DFT results

Calculations on O on N's site in β-Si3N4 [P63/m] (2c (on the threefold axis) N site, charge -1, no free-carrier scattering, 1e20 defects/cm³) with HSE06 (partly with r2SCAN force constants) + T-matrix and Boltzmann transport (remark: the same calculation in r2SCAN missed its lab check on dopants that give free carriers; the defect's scattering is probably a little low; this method makes the pure crystal's conductivity far too high) yield an average inverse relaxation time for phonon-defect scattering at 2 THz of 0.45 ns⁻¹, an average inverse relaxation time for phonon-defect scattering at 3 THz of 6.3 ns⁻¹, an average inverse relaxation time for phonon-defect scattering at 4 THz of 8.3 ns⁻¹, an average inverse relaxation time for phonon-defect scattering at 6 THz of 130 ns⁻¹, an average inverse relaxation time for phonon-defect scattering at 8 THz of 130 ns⁻¹ and an average inverse relaxation time for phonon-defect scattering at 12 THz of 140 ns⁻¹.

Calculations on an O atom (neighbours Ga at 1.95 Å (which has 5 O), Zn at 2.06 Å (4 O), In at 2.12 Å (5 O), In at 2.29 Å (5 O); 1.58 Å from the defect) at an O vacancy (charge +2; the missing O was bonded to 1 In, 1 Ga and 2 Zn; nearest metals Ga at 2.0 Å, Zn at 2.1 Å, Zn at 2.2 Å, In at 2.4 Å and Ga at 3.5 Å) in glassy InGaZnO4 (1 eV broadening, energy scale calibrated to ZnO's measured peak) with r2SCAN with a full core hole (remark: not checked against measurements; a learned potential made the glass) yield a maximum cross-section σ_max of the 1st of 5 O K-edge absorption peaks of 1.26 Mb, an O K-edge XAS intensity at the top of peak 2 of 5 (as a cross section) of 0.78 Mb, an O K-edge XAS peak height (absolute cross section, 3rd of 5 peaks) of 0.65 Mb, an O K-edge XAS intensity at the top of peak 4 of 5 (as a cross section) of 0.67 Mb and an O K-edge XAS intensity at the top of peak 5 of 5 (as a cross section) of 0.42 Mb.

Calculations on a free-standing (10-10) slab, 2.35 nm thick, of hexagonal Ru [#194] (20 atomic layers, both faces Ru-terminated and cut 0.78 Å above the next layer, 300 K, current along [1-210]) with PBEsol on rescaled r2SCAN geometries (remark: not checked against measurements; functionals differ widely on its moments) yield a ballistic-limit G/W of 37.5 G₀/nm, an area-specific ballistic conductance G_bal/A of 1.24 ×10¹⁵ S/m², a ratio of ballistic conductance per cross-sectional area to that of the bulk of 0.846, a conductivity ratio σ/σ_bulk assuming equal, constant relaxation times of 0.658 and a fraction of the ballistic conductance carried by the more conductive spin channel of 50 %.

Calculations on a Ti atom (in Cl3Ti; bonded to 3 Cl, and to 3 N of the surface) of the adsorbed product of the step N-H* + TiCl4 → N-TiCl3* + HCl on NH-terminated TiN(111) (1 ML of NH on the sites of the next N layer) (coverage 1.08 per nm²) with r2SCAN ΔSCF on r2SCAN+rVV10 geometries (remark: not checked against measurements; an idealized termination; the product may have lower forms; less sure for a transition metal in a compound) yield a titanium 2p3/2 core-electron binding energy shift (ΔCEBE) from Ti bonded to 4 Cl in gaseous TiCl4, after addition of the work function of the surface without adsorbate of -6.64 eV, a titanium 2p3/2 chemical shift (initial-state part, relative to titanium bonded to 4 Cl in TiCl4 vapour, after adding the work function of the surface without adsorbates) of -3.11 eV and a Ti 2p3/2 binding-energy shift due to final-state effects, relative to titanium bonded to 4 chlorine atoms in gaseous TiCl4, after adding the work function of the surface without adsorbates of -3.53 eV.

With PBEsol ΔSCF on r2SCAN+rVV10 geometries, we obtain for a surface Cu atom (bonded to 9 Cu, and to Al of the adsorbate; 0.1 Å below the adsorbate-free surface's top heavy atom) beside intact adsorbed AlF3 on clean Cu(111) surface (coverage 1.14 per nm²) (remark: its lab check passed, but had no case like this) a Cu 2p3/2 binding energy (referenced to the Fermi level, calibrated to one measured line) of 932.90 eV and a Cu 2p3/2 binding energy shift relative to the substrate peak of 0.09 eV.

With GGA-PBEsol, we obtain for rutile-structured TiO2 with Al-for-Ti and F-for-O substitutions (1 and 1, respectively, per 8-f.u. supercell) (lowest arrangement found, (110) film clamped to the lattice of SnO2, space group P1) (remark: not checked against measurements) a lowest non-acoustic phonon frequency at the gamma point (24-atom cell, LO-TO splitting omitted) of 69 cm^-1 and a highest Γ-point optical phonon frequency (24-atom cell, without LO-TO splitting) of 806 cm^-1.

Calculations on the band of the Si-O stretch of OH bonded to Si (mixed with the motion of the slab's own bonds; one mode per cell) on Si(111), with one OH on each top Si atom (1.2 nm² cell) with r2SCAN+rVV10 (remark: an idealized termination) yield an avg. bond length (stretching bonds) of 1.672 Å and a Cartesian harmonic force constant k coupling the two atoms along their bond of 22.8 eV/Å².

Calculations on MoSi2-type Zr2Pd [#139] (r2SCAN structure) with r2SCAN+SOC yield a G/A (ballistic) across (001) of 0.547 ×10¹⁵ S/m², a G/A (ballistic) across (100) of 0.609 ×10¹⁵ S/m², a G/A (ballistic) across (110) of 0.595 ×10¹⁵ S/m², a G/A (ballistic) across (101) of 0.604 ×10¹⁵ S/m² and a G/A (ballistic) across (111) of 0.594 ×10¹⁵ S/m².